Relaxed structures from a DFT study of interstitial F at the C core of the basal 30° Shockley partial in SiC (P63mc)

They can include metastable forms and reference structures, such as a clean host or a free molecule. Learned potentials proposed many of the starting structures, and made any amorphous part.

The defect in the dipole's cell (C448FSi448, charge -1), relaxed in r2SCAN:
897
Lattice="19.1785 -20.1684 -0.681 18.2296 20.1684 0.7312 0 0 12.3107" pbc="T T T"
Si 11.869 0.254 0.032
Si 20.819 -2.199 0.133
C 15.395 -0.331 0.078
C 17.267 -17.957 0.194
Si 20.834 -17.333 0.198
C 20.899 -5.354 0.243
Si 19.106 -4.728 0.229
C 19.056 -2.834 0.158
C 24.433 -2.8 0.186
Si 15.49 -2.218 0.189
Si 26.209 -2.137 0.198
C 15.551 -15.435 0.288
C 20.885 -15.442 0.252
Si 19.113 -14.809 0.262
C 19.14 -12.913 0.293
C 24.501 -12.927 0.316
Si 15.585 -12.288 0.327
Si 20.926 -12.29 0.294
C 15.593 -10.404 0.326
C 20.932 -10.398 0.304
Si 17.369 -9.772 0.303
Si 22.714 -9.763 0.326
C 17.363 -7.88 0.285
C 22.707 -7.861 0.319
Si 15.583 -7.26 0.299
Si 20.919 -7.244 0.285
C 15.564 -5.377 0.271
Si 13.782 -4.754 0.309
Si 24.474 -4.697 0.28
C 13.745 -2.865 0.271
C 13.805 -12.904 0.366
C 10.257 -10.391 0.429
C 26.288 -10.404 0.387
Si 12.037 -9.774 0.377
C 12.034 -7.894 0.357
Si 10.253 -7.285 0.419
Si 26.285 -7.213 0.394
C 10.249 -5.418 0.424
C 26.281 -5.3 0.361
Si 10.253 -2.326 0.356
Si 28.071 -9.77 0.453
C 28.067 -7.856 0.479
Si 8.479 -4.785 0.5
Si 29.895 -4.7 0.546
C 8.484 -2.911 0.544
C 31.673 -5.351 0.599
C 29.94 -2.802 0.606
Si 8.662 0.239 0.614
C 3.216 -2.845 0.67
Si 4.997 -2.22 0.656
Si 31.753 -2.192 0.692
C 5.063 -0.327 0.758
C 31.879 -0.297 0.839
Si 3.32 0.312 0.783
Si 35.419 0.321 0.841
Si 30.142 0.344 0.912
C 3.421 2.203 0.877
Si 7.05 2.783 0.94
C 8.845 2.112 0.993
C 30.202 2.242 1.027
Si 33.738 2.845 0.964
C 7.089 4.684 0.999
Si 5.304 5.336 0.967
Si 7.113 7.857 1.043
Si 28.48 2.972 1.144
Si 10.698 5.291 1.123
Si 32.017 5.375 1.071
C 10.69 7.21 1.126
C 28.49 4.827 1.165
Si 26.71 5.421 1.242
C 26.708 7.297 1.234
Si 12.473 7.85 1.209
Si 28.488 7.906 1.174
C 12.465 9.753 1.219
Si 24.927 10.4 1.23
C 24.928 12.28 1.226
C 25 2.253 1.317
C 12.498 4.681 1.26
C 23.183 4.753 1.324
Si 16.076 5.347 1.329
Si 21.404 5.372 1.344
C 16.053 7.245 1.286
C 21.384 7.264 1.312
Si 17.828 7.875 1.306
Si 23.154 7.897 1.287
C 17.818 9.765 1.295
C 23.15 9.776 1.268
Si 14.248 10.388 1.264
Si 19.597 10.399 1.295
C 14.253 12.29 1.285
C 19.603 12.292 1.303
Si 12.472 12.921 1.251
Si 17.828 12.914 1.311
Si 23.159 12.91 1.273
C 17.852 14.804 1.343
C 23.173 14.791 1.304
Si 16.081 15.437 1.342
Si 21.41 15.432 1.341
Si 25.075 0.353 1.439
C 14.343 2.187 1.422
C 19.709 2.216 1.429
Si 12.521 2.778 1.352
Si 17.918 2.835 1.427
Si 23.224 2.865 1.373
C 17.867 4.725 1.36
C 16.13 17.333 1.403
Si 17.921 17.964 1.421
C 23.345 -0.297 1.527
Si 19.808 0.32 1.533
C 17.998 19.859 1.5
C 18.063 -0.322 1.571
Si 14.454 0.293 1.593
C 19.928 -17.959 1.723
Si 18.165 -17.329 1.742
C 16.397 -2.847 1.728
C 21.733 -2.823 1.695
Si 18.151 -2.21 1.684
Si 23.502 -2.182 1.69
C 12.673 -0.356 1.683
C 18.214 -15.439 1.796
Si 16.446 -14.805 1.826
Si 21.793 -14.816 1.8
C 21.818 -12.916 1.831
Si 18.252 -12.29 1.836
C 18.26 -10.402 1.841
Si 20.039 -9.768 1.84
C 14.696 -7.883 1.847
C 20.032 -7.872 1.826
Si 18.248 -7.252 1.817
C 18.227 -5.365 1.78
C 23.583 -5.335 1.821
Si 16.442 -4.738 1.791
Si 21.783 -4.718 1.776
C 27.207 -2.721 1.818
Si 12.832 -2.236 1.802
C 16.47 -12.913 1.856
Si 12.924 -12.274 1.916
Si 23.607 -12.295 1.853
C 12.928 -10.399 1.908
C 23.61 -10.397 1.871
Si 14.703 -9.771 1.868
Si 25.394 -9.762 1.916
C 25.388 -7.848 1.922
Si 12.915 -7.267 1.884
Si 23.598 -7.231 1.863
C 12.898 -5.385 1.866
Si 11.117 -4.764 1.945
Si 27.192 -4.655 1.906
Si 9.364 -9.774 1.977
C 9.362 -7.901 1.964
Si 7.589 -7.275 2.025
Si 28.966 -7.225 2.036
C 7.596 -5.404 2.05
C 11.076 -2.851 1.954
C 28.976 -5.318 2.053
Si 5.838 -4.749 2.11
Si 7.663 -2.259 2.125
Si 29.052 -2.16 2.146
Si 32.581 -4.723 2.162
C 5.872 -2.858 2.169
C 32.631 -2.826 2.23
Si 2.347 -2.208 2.221
C 7.81 -0.368 2.209
Si 34.431 -2.202 2.269
C 2.414 -0.314 2.3
Si 0.665 0.318 2.321
Si 6.021 0.284 2.286
Si 27.636 0.55 2.349
C 34.518 -0.306 2.368
Si 32.761 0.329 2.405
C 6.122 2.174 2.448
Si 4.344 2.818 2.433
C 29.274 -0.293 2.457
C 32.844 2.219 2.498
C 4.393 4.713 2.49
Si 9.781 2.72 2.621
Si 31.092 2.861 2.568
C 9.792 4.643 2.628
C 31.125 4.75 2.617
Si 8.002 5.305 2.562
C 8.008 7.22 2.587
C 27.62 2.369 2.707
Si 29.37 5.419 2.696
C 29.376 7.295 2.705
Si 9.793 7.846 2.655
C 9.787 9.754 2.682
Si 11.569 10.39 2.748
Si 25.852 2.918 2.827
C 25.828 4.791 2.8
Si 13.394 5.324 2.802
Si 24.054 5.397 2.847
C 13.376 7.229 2.763
C 24.043 7.282 2.823
Si 15.154 7.863 2.813
Si 20.493 7.884 2.848
Si 25.817 7.904 2.779
C 15.144 9.758 2.809
C 20.486 9.77 2.832
C 25.815 9.777 2.761
Si 16.925 10.393 2.831
Si 22.262 10.403 2.812
C 11.569 12.3 2.775
C 16.932 12.29 2.845
C 22.268 12.29 2.815
Si 15.153 12.914 2.833
Si 20.496 12.915 2.842
C 11.61 2.132 2.896
C 22.359 2.23 2.931
Si 15.238 2.82 2.95
C 15.192 4.712 2.868
C 20.529 4.736 2.895
Si 18.745 5.36 2.891
C 18.722 7.255 2.852
C 15.178 14.807 2.865
C 20.516 14.801 2.874
Si 18.749 15.436 2.891
C 18.793 17.329 2.949
C 26.056 -0.247 2.992
Si 22.448 0.335 3.047
C 17.041 2.205 2.975
Si 20.578 2.847 2.953
C 15.412 -0.335 3.125
C 20.704 -0.312 3.092
Si 17.153 0.309 3.085
C 19.054 -2.835 3.237
Si 20.816 -2.199 3.213
C 17.267 -17.957 3.271
Si 20.835 -17.334 3.274
C 20.886 -15.442 3.329
Si 19.113 -14.81 3.339
C 15.566 -5.378 3.345
C 20.898 -5.354 3.322
Si 19.105 -4.729 3.308
C 13.749 -2.87 3.328
C 24.45 -2.787 3.263
Si 15.494 -2.222 3.255
Si 26.237 -2.118 3.282
Si 11.797 0.245 3.278
C 15.552 -15.434 3.365
C 13.806 -12.904 3.444
C 19.14 -12.914 3.37
C 24.499 -12.924 3.394
Si 15.585 -12.288 3.403
Si 20.926 -12.29 3.371
C 15.593 -10.405 3.401
C 20.932 -10.398 3.382
Si 17.369 -9.772 3.38
Si 22.714 -9.764 3.403
C 12.034 -7.895 3.434
C 17.363 -7.88 3.361
C 22.706 -7.863 3.397
Si 15.583 -7.261 3.376
Si 20.919 -7.244 3.363
C 26.283 -5.3 3.436
Si 13.784 -4.758 3.383
Si 24.48 -4.69 3.357
C 10.256 -10.39 3.508
C 26.288 -10.404 3.464
Si 12.037 -9.774 3.453
Si 28.071 -9.77 3.531
Si 10.253 -7.287 3.488
Si 26.286 -7.212 3.471
C 10.248 -5.421 3.494
C 28.067 -7.856 3.556
Si 8.477 -4.79 3.589
Si 29.894 -4.701 3.628
Si 10.234 -2.326 3.587
C 31.672 -5.351 3.677
C 8.474 -2.921 3.651
C 3.218 -2.844 3.742
C 29.936 -2.804 3.696
Si 5.001 -2.219 3.727
Si 31.748 -2.188 3.777
C 5.079 -0.326 3.802
Si 3.329 0.311 3.841
C 31.859 -0.293 3.935
Si 8.593 0.252 3.852
Si 35.421 0.321 3.918
Si 30.102 0.352 4.007
C 3.424 2.202 3.951
Si 7.038 2.796 4.027
Si 33.739 2.846 4.041
Si 5.301 5.34 4.046
C 10.225 -0.523 4.123
C 8.814 2.134 4.087
C 30.204 2.24 4.112
C 7.082 4.693 4.078
Si 32.018 5.375 4.149
Si 7.112 7.858 4.121
Si 28.474 2.928 4.231
C 28.486 4.803 4.247
Si 10.7 5.292 4.2
C 10.691 7.211 4.202
C 12.504 4.685 4.332
Si 26.712 5.416 4.321
C 26.709 7.295 4.312
Si 12.473 7.849 4.286
Si 28.487 7.908 4.253
C 12.465 9.752 4.296
C 23.15 9.776 4.346
Si 14.248 10.388 4.342
Si 24.927 10.401 4.308
C 24.929 12.281 4.304
Si 12.472 12.921 4.328
Si 23.159 12.91 4.349
C 24.999 2.262 4.391
Si 12.534 2.787 4.431
Si 23.225 2.866 4.448
C 17.866 4.725 4.438
C 23.183 4.754 4.401
Si 16.075 5.346 4.407
Si 21.404 5.373 4.421
C 16.052 7.244 4.363
C 21.384 7.265 4.389
Si 17.827 7.874 4.384
Si 23.154 7.897 4.364
C 17.818 9.764 4.373
Si 19.596 10.398 4.373
C 14.253 12.29 4.362
C 19.603 12.292 4.381
Si 17.828 12.914 4.389
C 17.852 14.804 4.421
C 23.174 14.792 4.378
Si 16.081 15.437 4.419
Si 21.411 15.432 4.416
Si 25.114 0.37 4.499
C 14.361 2.19 4.494
C 19.707 2.215 4.507
Si 17.916 2.834 4.505
C 16.131 17.333 4.48
Si 17.921 17.963 4.498
C 23.365 -0.289 4.588
Si 19.801 0.319 4.613
C 17.999 19.859 4.578
C 12.856 -0.367 4.732
C 18.051 -0.321 4.651
Si 14.541 0.294 4.656
C 19.93 -17.96 4.8
Si 18.166 -17.33 4.819
C 16.389 -2.844 4.807
C 21.736 -2.82 4.77
Si 18.145 -2.209 4.762
Si 23.507 -2.174 4.762
C 18.214 -15.44 4.873
Si 16.446 -14.805 4.904
Si 21.79 -14.812 4.878
C 16.47 -12.912 4.934
C 21.816 -12.914 4.908
Si 18.251 -12.29 4.914
Si 23.606 -12.295 4.931
C 18.259 -10.402 4.919
C 23.61 -10.396 4.949
Si 14.707 -9.776 4.946
Si 20.039 -9.768 4.918
C 14.707 -7.895 4.925
C 20.03 -7.872 4.904
Si 18.246 -7.252 4.895
Si 23.599 -7.231 4.939
C 12.93 -5.421 4.944
C 18.225 -5.365 4.858
C 23.584 -5.335 4.895
Si 16.437 -4.737 4.87
Si 21.785 -4.716 4.852
C 27.198 -2.731 4.899
Si 12.876 -2.258 4.875
Si 12.924 -12.273 4.993
C 12.929 -10.397 4.986
Si 25.394 -9.761 4.993
C 9.365 -7.891 5.044
C 25.389 -7.847 4.999
Si 12.931 -7.285 4.961
Si 11.155 -4.836 5.019
Si 27.189 -4.659 4.984
C 11.171 -3.012 5.016
Si 9.366 -9.769 5.056
Si 7.589 -7.274 5.105
Si 28.965 -7.227 5.114
C 7.591 -5.404 5.131
C 28.973 -5.322 5.132
Si 5.831 -4.753 5.188
Si 32.583 -4.724 5.239
C 5.844 -2.869 5.249
Si 7.606 -2.239 5.208
Si 29.022 -2.148 5.225
C 32.636 -2.828 5.306
Si 2.353 -2.208 5.298
Si 34.433 -2.202 5.346
C 7.625 -0.355 5.318
C 2.431 -0.313 5.373
C 34.525 -0.307 5.443
Si 0.673 0.317 5.396
Si 5.941 0.3 5.381
C 29.162 -0.263 5.518
Si 32.773 0.331 5.473
C 6.095 2.189 5.526
Si 4.333 2.829 5.512
C 32.847 2.221 5.575
Si 31.096 2.864 5.642
C 4.386 4.721 5.568
Si 8.004 5.306 5.641
Si 9.795 2.732 5.692
C 9.798 4.653 5.704
C 31.126 4.752 5.693
C 8.008 7.222 5.665
Si 9.794 7.846 5.733
C 10.254 -0.512 5.788
C 27.591 2.373 5.78
Si 29.371 5.421 5.766
C 13.374 7.228 5.841
C 29.377 7.297 5.78
C 9.787 9.755 5.759
C 25.816 9.779 5.839
Si 11.57 10.39 5.826
Si 25.838 2.929 5.902
C 15.191 4.712 5.949
C 25.822 4.798 5.879
Si 13.392 5.321 5.884
Si 24.051 5.401 5.924
C 18.722 7.255 5.93
C 24.042 7.284 5.901
Si 15.153 7.862 5.891
Si 20.494 7.884 5.926
Si 25.818 7.905 5.856
C 15.144 9.758 5.887
C 20.486 9.77 5.91
Si 16.925 10.392 5.909
Si 22.263 10.403 5.89
C 11.57 12.299 5.852
C 16.932 12.29 5.923
C 22.268 12.291 5.892
Si 15.153 12.913 5.911
Si 20.496 12.916 5.92
C 15.178 14.806 5.942
C 25.949 -0.285 6.048
C 11.639 2.149 5.961
C 22.362 2.23 6.008
Si 15.236 2.82 6.032
Si 20.58 2.846 6.03
C 20.53 4.736 5.972
Si 18.745 5.359 5.969
C 20.517 14.802 5.951
Si 18.75 15.436 5.969
C 18.796 17.331 6.027
Si 22.459 0.335 6.115
Si 27.59 0.554 6.143
C 17.041 2.206 6.056
C 15.414 -0.33 6.231
C 20.711 -0.311 6.166
Si 11.874 0.249 6.197
Si 17.153 0.31 6.181
C 17.268 -17.957 6.349
C 19.055 -2.834 6.313
C 24.433 -2.8 6.342
Si 15.494 -2.217 6.344
Si 20.818 -2.199 6.288
Si 20.834 -17.333 6.353
C 15.551 -15.435 6.443
C 20.885 -15.441 6.407
Si 19.113 -14.809 6.417
C 19.14 -12.913 6.448
Si 20.925 -12.29 6.449
C 17.363 -7.88 6.441
Si 20.919 -7.244 6.44
C 15.565 -5.376 6.426
C 20.898 -5.353 6.398
Si 19.106 -4.728 6.385
Si 24.474 -4.697 6.435
C 13.747 -2.865 6.424
Si 26.209 -2.137 6.354
C 13.805 -12.904 6.522
C 24.5 -12.925 6.472
Si 15.585 -12.287 6.482
C 15.593 -10.404 6.482
C 20.932 -10.398 6.46
C 26.288 -10.403 6.542
Si 12.037 -9.772 6.533
Si 17.369 -9.771 6.459
Si 22.714 -9.763 6.481
C 12.033 -7.892 6.513
C 22.707 -7.861 6.474
Si 15.583 -7.259 6.454
Si 26.285 -7.213 6.549
C 26.281 -5.3 6.516
Si 13.783 -4.752 6.465
Si 10.256 -2.296 6.482
C 10.257 -10.391 6.585
Si 28.071 -9.77 6.609
C 28.067 -7.856 6.635
Si 10.254 -7.279 6.576
C 10.252 -5.409 6.581
Si 8.482 -4.774 6.656
Si 29.895 -4.7 6.701
C 8.489 -2.899 6.699
C 31.673 -5.351 6.754
C 3.216 -2.845 6.825
C 29.94 -2.802 6.761
Si 4.997 -2.219 6.811
Si 31.753 -2.192 6.848
Si 8.739 0.241 6.793
C 5.062 -0.327 6.908
Si 3.322 0.312 6.935
C 31.879 -0.297 6.994
Si 35.42 0.321 6.996
C 3.42 2.203 7.031
Si 30.142 0.344 7.068
C 8.828 2.136 7.14
Si 7.049 2.786 7.092
Si 33.739 2.845 7.119
Si 5.303 5.338 7.123
C 30.202 2.242 7.183
C 7.085 4.689 7.154
Si 32.017 5.375 7.227
Si 7.112 7.859 7.198
Si 28.48 2.972 7.299
C 28.49 4.827 7.321
Si 10.698 5.293 7.281
C 10.69 7.212 7.282
Si 28.488 7.906 7.33
C 12.499 4.683 7.417
Si 26.71 5.421 7.398
C 16.053 7.245 7.441
C 26.709 7.298 7.389
Si 12.472 7.85 7.364
Si 23.154 7.897 7.442
C 12.465 9.753 7.374
C 23.15 9.776 7.424
Si 14.248 10.388 7.419
Si 24.927 10.401 7.386
C 14.253 12.29 7.44
C 24.928 12.28 7.382
Si 12.472 12.921 7.406
Si 23.159 12.91 7.428
C 24.999 2.252 7.473
Si 12.523 2.777 7.519
Si 23.224 2.865 7.529
C 17.867 4.726 7.515
C 23.183 4.753 7.479
Si 16.076 5.347 7.485
Si 21.404 5.372 7.5
C 21.384 7.264 7.467
Si 17.827 7.875 7.462
C 17.818 9.765 7.45
Si 19.596 10.399 7.45
C 19.603 12.292 7.458
Si 17.828 12.914 7.466
C 17.852 14.804 7.498
C 23.173 14.791 7.46
Si 16.081 15.438 7.497
Si 21.41 15.432 7.496
Si 25.074 0.353 7.594
C 14.35 2.189 7.577
C 19.71 2.216 7.584
Si 17.919 2.835 7.583
C 16.13 17.333 7.558
Si 17.921 17.964 7.576
C 18.065 -0.321 7.729
C 23.345 -0.297 7.683
Si 14.47 0.292 7.747
Si 19.809 0.32 7.69
C 17.999 19.859 7.654
Si 18.151 -2.209 7.84
Si 23.502 -2.182 7.845
C 12.725 -0.349 7.829
C 19.928 -17.959 7.878
Si 18.166 -17.329 7.897
C 18.227 -5.365 7.936
Si 16.441 -4.737 7.947
Si 21.783 -4.718 7.931
C 16.397 -2.846 7.885
C 21.732 -2.823 7.851
C 18.214 -15.439 7.951
Si 16.446 -14.805 7.981
Si 21.792 -14.815 7.955
C 16.47 -12.913 8.012
C 21.817 -12.915 7.986
Si 18.252 -12.29 7.992
Si 23.606 -12.294 8.008
C 18.26 -10.402 7.997
C 23.61 -10.396 8.026
Si 14.702 -9.769 8.023
Si 20.039 -9.768 7.995
C 14.695 -7.88 8.003
C 20.031 -7.872 7.981
Si 12.913 -7.26 8.039
Si 18.248 -7.252 7.972
Si 23.598 -7.231 8.018
C 12.895 -5.377 8.022
C 23.583 -5.335 7.976
C 27.207 -2.721 7.973
Si 12.839 -2.215 7.959
Si 12.924 -12.274 8.071
C 12.928 -10.398 8.063
Si 9.365 -9.772 8.132
Si 25.394 -9.761 8.071
C 9.362 -7.898 8.119
C 25.388 -7.848 8.078
Si 11.116 -4.739 8.102
Si 27.191 -4.655 8.061
C 11.071 -2.812 8.11
F 10.278 0.124 8.127
Si 7.59 -7.272 8.18
Si 28.966 -7.225 8.191
C 7.598 -5.399 8.204
C 28.976 -5.318 8.209
Si 5.838 -4.747 8.264
Si 32.581 -4.723 8.318
C 5.87 -2.859 8.324
Si 7.658 -2.244 8.281
Si 29.052 -2.16 8.301
C 32.631 -2.826 8.386
Si 2.347 -2.208 8.375
Si 34.431 -2.201 8.425
C 7.774 -0.364 8.369
Si 6.013 0.284 8.441
C 2.414 -0.313 8.453
C 34.519 -0.306 8.524
Si 0.665 0.319 8.475
Si 27.635 0.55 8.504
C 29.274 -0.294 8.612
Si 32.762 0.329 8.56
C 6.116 2.177 8.601
Si 4.343 2.819 8.588
C 4.391 4.715 8.646
C 32.844 2.219 8.653
Si 31.092 2.861 8.724
Si 8 5.308 8.717
C 8.007 7.224 8.743
Si 9.782 2.727 8.77
C 9.789 4.652 8.786
C 31.125 4.75 8.772
Si 9.793 7.847 8.811
C 9.787 9.755 8.837
C 27.62 2.369 8.862
Si 29.37 5.419 8.852
C 13.376 7.231 8.918
C 29.377 7.296 8.861
Si 25.818 7.905 8.935
C 25.816 9.777 8.916
Si 11.57 10.39 8.903
C 11.57 12.3 8.93
Si 25.852 2.918 8.982
C 15.193 4.713 9.025
C 25.828 4.791 8.955
Si 13.393 5.325 8.959
Si 18.745 5.36 9.047
Si 24.054 5.397 9.002
C 18.721 7.255 9.008
C 24.043 7.282 8.978
Si 15.154 7.864 8.968
Si 20.493 7.884 9.004
C 15.144 9.759 8.964
C 20.486 9.77 8.988
Si 16.925 10.393 8.987
Si 22.262 10.403 8.967
C 16.932 12.291 9.001
C 22.267 12.29 8.97
Si 15.153 12.914 8.989
Si 20.496 12.915 8.998
C 15.178 14.807 9.02
C 20.516 14.801 9.029
Si 18.749 15.436 9.046
C 26.056 -0.247 9.147
C 11.617 2.16 9.069
C 17.043 2.206 9.131
C 22.359 2.23 9.087
Si 15.239 2.819 9.105
Si 20.578 2.847 9.109
C 20.528 4.736 9.05
C 18.793 17.329 9.104
C 20.703 -0.311 9.249
Si 17.153 0.31 9.245
Si 22.447 0.335 9.203
C 15.416 -0.334 9.286
C 17.267 -17.957 9.427
Si 20.835 -17.333 9.429
C 19.053 -2.834 9.394
C 24.45 -2.787 9.418
Si 15.492 -2.22 9.412
Si 20.815 -2.199 9.369
Si 26.237 -2.118 9.437
Si 11.679 0.243 9.38
C 15.552 -15.434 9.52
C 20.885 -15.441 9.484
Si 19.113 -14.809 9.495
C 19.14 -12.913 9.526
C 24.498 -12.923 9.549
Si 20.925 -12.29 9.526
C 20.932 -10.398 9.537
Si 17.369 -9.771 9.536
C 17.363 -7.88 9.517
Si 15.583 -7.259 9.532
Si 20.919 -7.244 9.519
C 15.565 -5.377 9.501
C 20.897 -5.354 9.477
Si 13.783 -4.752 9.538
Si 19.105 -4.728 9.463
Si 24.48 -4.69 9.512
C 13.747 -2.868 9.486
C 13.806 -12.904 9.599
Si 15.585 -12.287 9.558
C 15.593 -10.404 9.556
C 26.288 -10.403 9.62
Si 12.037 -9.772 9.608
Si 22.714 -9.764 9.559
C 12.033 -7.892 9.589
C 22.706 -7.862 9.553
Si 10.253 -7.281 9.641
Si 26.286 -7.212 9.626
C 10.249 -5.412 9.648
C 26.283 -5.3 9.592
C 10.257 -10.389 9.662
Si 28.071 -9.77 9.686
C 28.067 -7.856 9.712
Si 8.477 -4.783 9.742
C 31.672 -5.351 9.833
Si 29.894 -4.701 9.784
C 8.47 -2.914 9.806
Si 10.225 -2.293 9.777
C 3.216 -2.845 9.898
C 29.936 -2.804 9.851
Si 4.998 -2.219 9.88
Si 31.748 -2.188 9.932
C 5.068 -0.326 9.959
Si 8.588 0.25 10.01
Si 3.323 0.312 9.997
C 31.859 -0.293 10.091
Si 35.421 0.321 10.074
C 3.422 2.203 10.107
Si 30.102 0.352 10.163
C 8.809 2.136 10.238
Si 7.036 2.797 10.177
Si 33.739 2.846 10.196
C 7.08 4.695 10.233
Si 5.3 5.341 10.2
C 30.204 2.24 10.267
Si 32.018 5.375 10.304
Si 7.112 7.859 10.276
C 10.194 -0.507 10.445
Si 28.474 2.928 10.386
C 28.486 4.803 10.402
Si 10.701 5.294 10.354
C 10.691 7.213 10.359
Si 12.473 7.85 10.441
Si 28.487 7.908 10.408
C 24.999 2.262 10.547
C 12.506 4.693 10.492
Si 26.712 5.416 10.476
C 16.052 7.245 10.519
C 21.384 7.265 10.544
C 26.71 7.295 10.467
Si 17.827 7.874 10.54
Si 23.154 7.897 10.519
C 12.465 9.753 10.452
C 17.818 9.765 10.528
C 23.15 9.776 10.501
Si 14.249 10.388 10.497
Si 19.596 10.398 10.528
Si 24.927 10.402 10.462
C 14.253 12.29 10.518
C 19.603 12.292 10.536
C 24.929 12.282 10.457
Si 12.472 12.921 10.484
Si 17.828 12.914 10.545
Si 23.159 12.91 10.504
C 23.173 14.791 10.533
Si 12.538 2.792 10.579
Si 23.225 2.866 10.603
C 17.866 4.725 10.594
C 23.183 4.754 10.556
Si 16.074 5.346 10.563
Si 21.404 5.373 10.577
C 17.852 14.804 10.576
Si 16.081 15.437 10.575
Si 21.41 15.432 10.571
C 16.131 17.333 10.636
C 23.366 -0.289 10.743
Si 25.114 0.37 10.655
C 14.361 2.191 10.65
C 19.707 2.215 10.663
Si 17.916 2.834 10.661
Si 17.922 17.963 10.654
C 17.999 19.859 10.733
C 18.048 -0.32 10.811
Si 14.515 0.292 10.804
Si 19.799 0.319 10.77
C 21.736 -2.82 10.925
Si 18.144 -2.209 10.919
Si 23.507 -2.174 10.918
C 12.827 -0.368 10.876
C 19.93 -17.96 10.956
Si 18.166 -17.33 10.975
C 18.214 -15.44 11.029
Si 21.789 -14.812 11.034
C 18.224 -5.365 11.014
Si 16.437 -4.736 11.025
Si 21.785 -4.716 11.008
C 16.387 -2.844 10.964
Si 12.871 -2.248 11.03
Si 16.446 -14.805 11.059
C 16.47 -12.912 11.09
C 21.816 -12.913 11.064
Si 12.924 -12.273 11.148
Si 18.251 -12.29 11.069
Si 23.606 -12.295 11.087
C 12.929 -10.397 11.14
C 18.259 -10.402 11.074
C 23.61 -10.396 11.105
Si 14.707 -9.776 11.101
Si 20.039 -9.768 11.073
Si 25.394 -9.761 11.149
C 14.706 -7.894 11.08
C 20.03 -7.872 11.059
Si 12.93 -7.284 11.116
Si 18.246 -7.252 11.05
Si 23.599 -7.231 11.094
C 12.929 -5.42 11.099
C 23.584 -5.335 11.05
Si 27.189 -4.659 11.139
C 27.198 -2.731 11.054
Si 9.366 -9.769 11.21
C 9.365 -7.891 11.196
C 25.389 -7.847 11.155
Si 11.154 -4.834 11.175
C 11.167 -3.011 11.185
Si 7.589 -7.275 11.259
Si 28.965 -7.227 11.269
C 7.59 -5.405 11.283
C 28.974 -5.322 11.287
Si 5.829 -4.753 11.343
Si 32.583 -4.724 11.394
C 5.841 -2.869 11.404
Si 7.602 -2.246 11.363
Si 29.022 -2.148 11.38
C 32.636 -2.828 11.461
Si 2.353 -2.208 11.453
Si 34.433 -2.202 11.501
C 7.603 -0.356 11.475
C 2.429 -0.313 11.532
Si 5.923 0.302 11.533
C 34.525 -0.307 11.599
Si 0.671 0.317 11.553
Si 32.773 0.331 11.629
C 29.162 -0.263 11.673
C 6.097 2.189 11.683
C 32.847 2.221 11.731
Si 4.333 2.831 11.668
C 4.386 4.721 11.724
Si 9.798 2.729 11.839
Si 31.096 2.864 11.798
C 31.126 4.752 11.848
Si 8.003 5.305 11.793
C 8.008 7.221 11.82
C 27.591 2.373 11.935
C 9.796 4.65 11.86
Si 29.371 5.421 11.921
C 29.377 7.297 11.935
Si 9.794 7.846 11.888
C 9.787 9.755 11.915
C 25.822 4.798 12.035
Si 13.392 5.324 12.038
C 13.375 7.23 11.998
Si 15.153 7.863 12.047
Si 25.818 7.905 12.011
C 15.144 9.758 12.042
C 25.816 9.779 11.993
Si 11.57 10.39 11.981
Si 22.263 10.403 12.045
C 11.569 12.299 12.008
C 22.268 12.291 12.047
C 10.236 -0.532 12.103
C 11.637 2.15 12.111
Si 25.838 2.929 12.057
C 15.191 4.712 12.105
C 20.53 4.736 12.127
Si 18.746 5.359 12.124
Si 24.051 5.401 12.08
C 18.722 7.255 12.085
C 24.042 7.284 12.056
Si 20.494 7.884 12.081
C 20.486 9.77 12.065
Si 16.925 10.393 12.064
C 16.932 12.29 12.078
Si 15.153 12.914 12.066
Si 20.496 12.916 12.075
C 15.179 14.806 12.098
C 20.517 14.802 12.107
Si 18.75 15.436 12.124
C 25.949 -0.285 12.203
C 17.039 2.206 12.213
C 22.362 2.23 12.164
Si 15.235 2.818 12.184
Si 20.579 2.847 12.186
C 18.795 17.331 12.182
C 20.712 -0.311 12.321
Si 17.142 0.31 12.337
Si 22.459 0.335 12.27
Si 27.59 0.554 12.298
